{"formula": "β-Si3N4(0001) with 6.0 NH2 and 6.0 NH per nm²", "case": "band of the scissor of NH2 bonded to Hf and Si (one mode per cell) at the reacting site after the step N-H* + Hf(NEtMe)4 → N-Hf(NEtMe)3* + HNEtMe, 1.5 nm² cell", "xc": "PBEsol", "remark": "such values missed their lab check in r2SCAN+rVV10; the product may have lower forms", "harmonic wavenumber [1/cm]": 1504}
{"formula": "amorphous SiO2 with 4.1 OH/nm²", "case": "gain peak (mostly the umbrella of CH3 bonded to Si) in the infrared difference spectrum (after less before, reacting groups only, field normal to the surface, 20 cm-1 line width) of the step O-H* + SiMe3Cl → O-SiMe2Cl* + CH4, 1.5 nm² supercell", "xc": "r2SCAN+rVV10", "remark": "such values missed their lab check in r2SCAN+rVV10; one small patch, and a learned potential made the glass; the product may have lower forms", "harmonic wavenumber [1/cm]": 1279}
{"formula": "hydroxylated α-Al2O3(0001), with 15.3 bridging OH per nm²", "case": "band of the O-H stretch of weakly hydrogen-bonded OH bonded to two Al (mixed with the O-H stretch of hydrogen-bonded OH bonded to two Al; one mode per cell) at the reacting site after the step O-H* + SiMe3Cl → O-SiMe3* + HCl, 1.4 nm² cell", "xc": "rev-vdW-DF2", "remark": "such values missed their lab check in r2SCAN+rVV10; the product may have lower forms", "harmonic wavenumber [1/cm]": 3712}
{"formula": "MgO", "sg": "Fm-3m", "case": "vacancy of Mg next to interstitial H, charge -1, C4v symmetry, local vibrational mode: the 2nd highest of 2, a bend or wag of H across its bond to O, 2-fold degenerate", "xc": "PBEsol at r2SCAN's lattice", "harmonic wavenumber [1/cm]": 809}
{"formula": "hydroxylated m-ZrO2(-111) (4.5 μ-OH per nm²)", "case": "gain peak (mostly the O-H stretch of weakly hydrogen-bonded OH bonded to two Zr) in the infrared difference spectrum (after less before, reacting groups only, field normal to the surface, 20 cm-1 line width) of the step O-H* + HfCl4 → O-HfCl3* + HCl, 1.3 nm² supercell", "xc": "r2SCAN+rVV10", "remark": "such values missed their lab check in r2SCAN+rVV10; the product may have lower forms", "harmonic wavenumber [1/cm]": 3669}
{"formula": "monoclinic HfO2", "sg": "P21/c", "case": "vacancy of O next to interstitial H, charge -1, at a 4-fold site of O, C1 symmetry, local vibrational mode: the 2nd highest of 3", "xc": "PBEsol at r2SCAN's lattice", "harmonic wavenumber [1/cm]": 1144}
{"formula": "beta-Ga2O3", "sg": "C2/m", "case": "V_{Ga}–H_{i} pair, charge -1, at a 4-fold site of Ga, Cs symmetry, local vibrational mode: the highest of 2, mainly a stretch of O-H", "xc": "HSE06 at r2SCAN's lattice", "harmonic wavenumber [1/cm]": 3655}
{"formula": "gaseous Cu(OH)", "case": "name: hydroxocopper", "xc": "ωB97X-D3(BJ)", "ω_harm (mode 1 of 3, numbered by increasing wavenumber) [1/cm]": 613, "ω_harm (mode 2 of 3, numbered by increasing wavenumber) [1/cm]": 756, "ω_harm (mode 3 of 3, numbered by increasing wavenumber) [1/cm]": 3876}